First-principles data

orthorhombic Al6CuPt2NiCo2 in Pmm2; PET-OMat-S (machine-learned potential); volume: 13.1 Å³ per atom
rhombohedral In2TeSe in R3m; MACE-MPA-0+D3(BJ) (machine-learned potential); elastic constant C44: 7.56 GPa; Poisson's ratio (Hill average): 0.294